First-principles data

Formula; Symmetry; System; Functional; Remark; Result
wurtzite-phase Zn0.67Mg0.33O with an uncompensated oxygen vacancy concentration of 2.08% of O sites; -; zero stress, one Zn32Mg16O47 special quasirandom structure (SQS); r²SCAN+rVV10; not checked against measurements; electromechanical coupling kt² 12.0 %
substitutional Hf at the Co site 0.7 Å below the Si-terminated CoSi2(111) surface; -; -; rev-vdW-DF2; -; "height of Hf above the clean surface's top atoms -0.07 Å; displacement of Hf from the lattice site 0.61 Å; distance from Hf to the nearest Si 2.65 Å; Bader charge of Hf 1.29 e; largest displacement of a host atom 0.66 Å"
diarsenic triselenide; C2/m, no. 12; F dopant on a Se site, Wyckoff position 4i, 3-fold coordinated by As at 2.64 Å on average, Δμi = 0 for all elements (elemental references); rev-vdW-DF2 with HSE06 band edges; not checked against measurements; "formation energy with Fermi level in mid gap -2.02 eV; most stable charge with Fermi level in mid gap 1 e"
bare tetragonal W2N(001), of the β-Mo2N type; -; in the lower form that is left once adsorbed H2S is removed; r²SCAN+rVV10; "the clean slab may have lower forms; the surface is metastable, as it has a lower form"; work function 3.90 eV
amorphous InGaZnO4 of low density (5.24 g/cm³); -; "Ga atom (with a share of the trapped electrons; neighbours O at 1.90, 1.92 and 1.96 Å; nearest metal In at 2.70 Å; 2.69 Å from the defect) at interstitial H (charge -1; as a hydroxyl; nearest metals Zn at 2.4 Å, Zn at 2.4 Å, Ga at 2.7 Å, In at 3.0 Å and Zn at 3.4 Å)"; DFT-r2SCAN; "such values missed their lab check; a learned potential made the glass; metals trap two of the electrons, and in HSE06 such forms are almost never as stable as charge +1; includes a lasting rearrangement of the glass"; "quadrupole coupling C_Q of ⁷¹Ga 17.6 MHz; field-gradient asymmetry η 0.75"
Rh(CH2CHCH2)2(CH2CHCH)(ads) on Rh(211); -; -; rev-vdW-DF2; -; "shortest bond from adsorbate Rh to surface Rh 2.67 Å; shortest bond from adsorbate C to surface Rh 2.07 Å; shortest bond from adsorbate H to surface Rh 1.93 Å; longest C-H bond length within the adsorbate 1.15 Å; longest Rh-C bond length within the adsorbate 2.24 Å; longest C-C bond length within the adsorbate 1.47 Å"
SiMe3Cl adsorbed on β-Si3N4(0001) with 6.0 F and 6.0 NH per nm²; -; adsorbed as the whole molecule, 0.67 per square nanometre; r²SCAN+rVV10; not checked against measurements; adsorption energy (negative if bound) -0.46 eV
amorphous TiO2 with 4.1 OH per nm²; -; "reaction [C5H5N]H* + Ru(EtCp)2 → [C5H5N]Ru(EtCp)* + EtCpH (Ru(EtCp)2 = bis(ethylcyclopentadienyl)ruthenium) at a full inhibitor layer of pyridine (bound by pyridine + H* → C5H6N*; 1.4 per nm²), less one molecule per cell,, 1.46 nm² cell"; r²SCAN+rVV10; one patch of a glass that a learned potential made; "reacting H-C distance at the transition state 1.09 Å; reacting Ru-N distance at the transition state 3.12 Å; reacting N-H distance at the transition state 2.45 Å; reacting Ru-C distance at the transition state (shortest of 5) 2.18 Å; reacting Ru-C distance at the transition state (longest of 5) 2.53 Å"